Computed values

With HSE06 hybrid DFT, we obtain for KPrPdO3 (space group C2/m) (remark: 4f levels left out) a theoretical bandgap energy of 2.33 eV.
With r²SCAN+U, we obtain for MnMgAg2O4 (space group No. 10) an atomic volume of 11.8 Å³/atom.
With r2SCAN meta-GGA, we obtain for PbSr2N2 (space group No. 135) a mass density of 6.54 g cm⁻³, a formation energy ΔE_cp relative to the most competing phases of 132 meV atom⁻¹ and an E_coh per atom of 3.75 eV/atom.
Calculations on the (230) surface of Sc3Se (space group Pnma) with r2SCAN meta-GGA yield a work function φ of 3.15 eV.